Formula; Symmetry; Method; Result; lab value
monoclinic SnHg₇Cu₁₆Ge₈S₃₂; #8; r2SCANh; "theoretical density 5.38 g cm⁻³; decomposition energy (negative if stable) 14 meV per atom"; -
monoclinic SnBaS₂; #14; r2SCAN+rVV10; "theoretical density 4.62 g cm⁻³; decomposition energy (negative if stable) -15 meV per atom; cohesive energy 4.49 eV/atom"; density = 4.6298 g/cm³ (monoclinic, X-ray density)
half-Heusler BiNiY; -; r²SCAN; "theoretical density 8.83 g cm⁻³; decomposition energy (negative if stable) -3 meV per atom; cohesive energy 4.44 eV/atom"; -
monoclinic SnHPO₃; #9; r2SCAN+rVV10; "theoretical density 3.94 g cm⁻³; decomposition energy (negative if stable) 6 meV per atom; cohesive energy 4.65 eV/atom"; -
monoclinic V₈In₇NiO₃₂; #12; r²SCAN; "theoretical density 4.64 g cm⁻³; decomposition energy (negative if stable) 24 meV per atom; cohesive energy 5.33 eV/atom"; -
cubic SnAlNb₆; #200; r²SCAN; "theoretical density 8.09 g cm⁻³; decomposition energy (negative if stable) 23 meV per atom; cohesive energy 5.88 eV/atom; D(E_F) 1.30 per eV per atom"; -
hexagonal ordered GaTe₀.₂₅Se₀.₇₅; #186; r²SCAN; "theoretical density 4.92 g cm⁻³; decomposition energy (negative if stable) 25 meV per atom; cohesive energy 3.26 eV/atom"; -
tetragonal Cu₃BSe₄; #121; r²SCAN; "theoretical density 5.79 g cm⁻³; decomposition energy (negative if stable) -12 meV per atom; cohesive energy 3.72 eV/atom; D(E_F) 0.58 per eV per atom"; -
Zn(C2H7ON4)(PO4); P21/c; r2SCAN+rVV10; "theoretical density 2.51 g cm⁻³; decomposition energy (negative if stable) 14 meV per atom; cohesive energy 4.52 eV/atom"; -
orthorhombic Ti₄TbN₆; #63; r²SCAN; "theoretical density 6.23 g cm⁻³; decomposition energy (negative if stable) -34 meV per atom; D(E_F) 0.16 per eV per atom"; -
Y2VSbO7; Imma; r2SCAN+U; "theoretical density 5.74 g cm⁻³; decomposition energy (negative if stable) 28 meV per atom"; -
triclinic NbCd₁₅Hg₈Se₁₆S₈; #1; r2SCAN+rVV10; "theoretical density 6.15 g cm⁻³; decomposition energy (negative if stable) 92 meV per atom; cohesive energy 2.62 eV/atom; D(E_F) 0.06 per eV per atom"; -